Computed values

Calculations on TlLuSe2 (R-3m) with rev-vdW-DF2 yield a magnetic moment of 0.00 μB/atom.
With r²SCAN, we obtain for orthorhombic AlHTe (Cmc2_1) a magnetic moment of 0.00 μB/atom.
Calculations on Li2CoBr2Cl2 (Pm) with r2SCAN+rVV10 yield a magnetic moment of 0.00 μB/atom.
Calculations on orthorhombic B2TcV (Pmc2_1) with r²SCAN yield a magnetic moment of 0.00 μB/atom.
With r²SCAN, we obtain for Ba2Cr3As2O2 (I4/mmm) a magnetic moment of 0.00 μB/atom.
With PBEsol, we obtain for tetragonal C4ScV4 (I4/m) a magnetic moment of 0.00 μB/atom.
With r²SCAN, we obtain for tetragonal Ba2Bi (I4/mmm) a magnetic moment of 0.00 μB/atom.
With r²SCAN, we obtain for hexagonal B6CrW2 (P6/mmm) a magnetic moment of 0.00 μB/atom.
Calculations on orthorhombic Cu4Te4Ti (Amm2) with r²SCAN yield a magnetic moment of 0.04 μB/atom.
With r2SCAN+rVV10, we obtain for monoclinic C3I2O3Ru (C2/m) a magnetic moment of 0.00 μB/atom.
Calculations on orthorhombic ordered LuGa0.5Al0.5O3 (Ibca) with HSE06 yield a magnetic moment of 0.00 μB/atom.
With r2SCAN+U, we obtain for triclinic Cr2O11Si4 (P1) a magnetic moment of 0.00 μB/atom.
With r²SCAN, we obtain for orthorhombic B6Lu2Ni3 (Cmmm) a magnetic moment of 0.04 μB/atom.
Calculations on Na2Ni3O6 (C2/m) with r²SCAN yield a magnetic moment of 0.00 μB/atom.
Calculations on rhombohedral Fe2MgNaO4 (R-3m) with r²SCAN yield a magnetic moment of 0.00 μB/atom.
With r2SCAN+rVV10, we obtain for ZnSc2Se4 (Fd-3m) a magnetic moment of 0.00 μB/atom.
Calculations on orthorhombic CCl2N2S2 (Pbca) with rev-vdW-DF2 yield a magnetic moment of 0.00 μB/atom.
With r²SCAN, we obtain for tetragonal Ce2GdTh5 (I4mm) a magnetic moment of 0.00 μB/atom.
With r²SCAN, we obtain for Ce3Ni2B2N3 (I4/mmm) (remark: the magnetic order is undecided) a magnetic moment of 0.20 μB/atom.
With PBE, we obtain for cubic CoCuY2 (Fm-3m) a magnetic moment of 0.07 μB/atom.
Calculations on monoclinic Bi4IIrTe (C2/m) with r2SCAN+D4 yield a magnetic moment of 0.00 μB/atom.
With r²SCAN, we obtain for rhombohedral Bi3Cd3La (R3m) a magnetic moment of 0.00 μB/atom.
With r²SCAN, we obtain for orthorhombic H5IrTh (Pmc2_1) a magnetic moment of 0.00 μB/atom.
With r²SCAN, we obtain for monoclinic As2Ni (C2/c) a magnetic moment of 0.00 μB/atom.
Calculations on double perovskite Cl6Cs2DyLi with r2SCAN+rVV10 (remark: 4f moments left out) yield a magnetic moment of 0.00 μB/atom.
Calculations on NiS3 (P21/m) with PBE yield a magnetic moment of 0.00 μB/atom.
With r2SCAN+D4, we obtain for rhombohedral I3O9P5 (R3m) a magnetic moment of 0.00 μB/atom.
With r²SCAN, we obtain for monoclinic BLuO3 (Cm) a magnetic moment of 0.00 μB/atom.
Calculations on cubic BaFe4P12 (Im-3) with PBE yield a magnetic moment of 0.00 μB/atom.
Calculations on tetragonal Be2Ni2Pd (I4/mmm) with r²SCAN yield a magnetic moment of 0.00 μB/atom.
With PBE, we obtain for SnS2O7 (Cc) a magnetic moment of 0.00 μB/atom.
Calculations on triclinic Br2Cs2O4Os (P1) with r2SCAN+rVV10 yield a magnetic moment of 0.00 μB/atom.